formula	symmetry	case	theory	remark	result
Al4AsP3	Amm2	(100) surface	r2SCAN+rVV10	-	surface energy 1.1 J/m2
monoclinic Ni$_3$Sb$_2$Te$_2$	No. 8	-	r²SCAN	-	volume 20 Å³/atom
Cd2InBi5	Cm	-	r2SCAN+rVV10	-	energy of formation 0.1 eV/atom
triclinic Ag$_2$C$_3$Se$_3$	No. 2	-	r²SCAN	-	volume 19 Å³/atom
ZnTi3N2	P63/mmc	(10-10) surface	r²SCAN	-	adsorption energy of H by r2SCAN -0.94 eV; adsorption energy of OH by r2SCAN -2.409 eV; adsorption energy of H less that of OH by r2SCAN 1.47 eV
hexagonal CaSn$_2$P$_2$	No. 194	-	r2SCAN+rVV10	-	energy of formation -0.6 eV/atom
orthorhombic TiSn$_3$O$_8$(001) slab	No. 71	-	r2SCAN+rVV10	-	semilocal electron affinity 5.20 eV; semilocal ionisation energy 7.79 eV
trigonal HfFe$_3$	No. 156	-	r²SCAN	-	bulk modulus 154 GPa
BaCaGa4O8	Imm2	-	derived from HSE06, and from the study of self-trapping (r2SCAN, with the carrier's self-interaction removed), with any spin-orbit correction	-	calculated band gap, with any spin-orbit shift, less the depth of the self-trapped hole's level 2.23 eV
cubic Ra$_4$TiAs$_4$	No. 218	-	HSE06	-	calculated least direct gap 1.62 eV
La2I2Cl	R-3m	-	r2SCAN+rVV10	-	energy of formation -1.8 eV/atom
orthorhombic CaAu$_2$P$_4$	No. 70	-	the study of doping limits (r2SCAN, against HSE06's band edges)	-	n-type doping limit below the conduction-band bottom -0.20 eV
tetragonal ScNi$_2$As$_2$(001) slab	No. 129	slab: large	r²SCAN	-	adsorption energy of Cl by r2SCAN -1.30 eV
tetragonal PrHfPt	No. 129	-	r²SCAN	-	energy of formation -0.9 eV/atom
tetragonal MnCoAl$_2$(100) slab	No. 139	-	r²SCAN	-	work function 4.8 eV
chalcopyrite AgAlSe2	I-42d	-	an optimally tuned hybrid (PBE-based)	-	tuned share of exact exchange at short range 35.4 %; spread of the Wannier function that it's tuned on 2.34 Å²
Sc3Tl	P63/mmc	-	r²SCAN	-	bulk modulus 68 GPa
tetragonal KAg$_2$AsO$_4$	No. 121	-	HSE06	-	calculated band gap 1.8 eV
GdPt2In5Sn2	I-4m2	-	r²SCAN	-	volume 23 Å³/atom
cubic Ba$_3$Rh$_4$Sn$_4$	No. 217	-	r²SCAN	-	calculated band gap 0.0 eV
hexagonal Zn$_2$Mo$_3$O$_8$	No. 186	-	a search for hops corrected in HSE06 (with a learned potential, which alone relaxed some or all structures)	here with no correction for the supercell's size	migration barrier for O by vacancies along the easiest path, by HSE06 1.73 eV
SrCa2Ag	Cmcm	compare: elements	LDA	-	volume in LDA 32.90 Å³ per atom; formation energy in LDA -0.187 eV per atom; largest moment on an atom in LDA 0.00 μB
La2Pd2O7	Fd-3m	-	HSE06	-	calculated least direct gap 2.53 eV
orthorhombic MnCo$_2$Sn$_3$	No. 65	-	r²SCAN	-	largest atomic moment 3.32 μB; magnetisation 0.00 T; size of the spin polarisation at Fermi level 0.00 %; lead of parallel spins over the best other order -10 meV per magnetic atom
alpha-Ge$_3$N$_4$	-	substitutional Fe impurity at the Ge site	r2SCAN, against HSE06's band edges	-	defect's donor level, below the conduction-band bottom 3.04 eV; defect's acceptor level, above the valence-band top 1.49 eV; defect's deepest level, from the nearer band edge 1.49 eV
tetragonal MgZrO$_3$	No. 140	-	HSE06	-	volume 12 Å³/atom
orthorhombic InGa$_2$N$_3$(100) slab	No. 36	-	r2SCAN+rVV10	-	surface energy 2.0 J/m2
tetragonal CaPd$_4$As$_2$(211) slab	No. 136	-	RPBE	-	adsorption energy of H by RPBE -0.24 eV; adsorption energy of O by RPBE 0.48 eV; adsorption energy of H less that of O by RPBE -0.72 eV
CaCd11Zn4S16	I-42m	-	r2SCANh	-	net moment 0.0 μB/atom
Mg4Se3S	R3m	Bi on Se's site	r2SCAN+rVV10, against HSE06's band edges	-	defect's donor level, below the conduction-band bottom 2.30 eV; defect's acceptor level, above the valence-band top 2.25 eV; defect's deepest level, from the nearer band edge 1.44 eV; peak of the defect's emission 1.70 eV; defect's classical barrier to capture 1.31 eV
monoclinic Sc$_4$SnTe$_4$	No. 12	-	r²SCAN	-	bulk modulus 45 GPa
monoclinic Cd$_2$ZnTe$_3$	No. 9	substitutional Bi impurity at the Te site	r2SCAN+rVV10, against HSE06's band edges	-	defect's donor level, below the conduction-band bottom 1.54 eV; defect's acceptor level, above the valence-band top 0.62 eV; defect's deepest level, from the nearer band edge 0.62 eV